Within DFT-PBEsol, the (10-10) surface of Sc3Pt3CuGe2 (P-62m) (17.0 Å film) is found to have a density of states within about 0.2 eV of the Fermi level of 0.580 states/eV per atom.
SnPb7S2Se4Te2 (I4/mmm) was studied in PET-MAD-S 1.6 (machine-learned potential), where its shear modulus (Hill average) equals 20.26 GPa, its Young's modulus (Hill average) equals 52.86 GPa, its highest zone-centre vibration of the computed cell equals 199.7 cm⁻¹, its Poisson's ratio (Hill average) equals 0.305, its longitudinal speed of sound in a polycrystal equals 3.085 km/s and its transverse speed of sound in a polycrystal equals 1.635 km/s.
Sn2Ge2SeS5 (P21) was studied in r2SCAN-L (remark: doubtful: it includes the strain energy of another functional's geometry), where its energy of formation equals -0.43 eV/atom.
P at the O position (site 2 of 3) in Sr2SnO4 (P42/ncm) (site fraction 1/16) was studied in DFT-r2SCAN, where its net spin moment of the cell equals 1 μB and its largest spin moment on one atom equals 0.503 μB.